[DFT-LDA] Pb2Sn2Se2TeS in Cm, +1.6% uniaxial strain along [010], other dimensions held: calculated smallest direct gap = 0.236 eV
[DFT (PBEsol)] ordered Cd0.25Zn0.75Te in R3m, #160, +1.5% axial strain in the [11-20] direction (remark: doubtful): mean electronic relative permittivity = 9.173, long-wavelength refractive index (mean over directions) = 3.029
[PET-OMat-S (machine-learned potential)] TiZr4HfN6 in P4mm, #99: shear modulus (Hill average) = 132.2 GPa, Young's modulus (Hill average) = 335.6 GPa, elastic constant C11 = 419.5 GPa, elastic constant C12 = 198.2 GPa, elastic constant C13 = 122.5 GPa, elastic constant C33 = 456.2 GPa
[r2SCAN+rVV10] ThMgI4Br2 in C2/m, #12 (remark: doubtful): mean electron mass = 1.31 m_e
[DFT (PBEsol)] CoNi3Nb2 in R-3m, #166: lowest optical phonon at the zone centre (negative if imaginary) = -38.59 cm⁻¹
[r2SCAN meta-GGA] SnY2CaO6 in R3, #146, +4.5% (10-10) biaxial strain (remark: without LO-TO splitting): top optical phonon = 569 cm-1
[DFT-LDA] PbSiS2Se2 in C2 (remark: doubtful: it relaxed to a cell whose proportions differ from the given one's by over 8%): bulk modulus = 23 GPa
[DD-r2SCANH] Mg2SiO4 in I-42d, at 6 GPa: calculated smallest direct gap = 9.543 eV; vs experimental value: Mg2SiO4 (forsterite, Pnma) at ambient pressure: band gap = 8.4 eV (single crystal)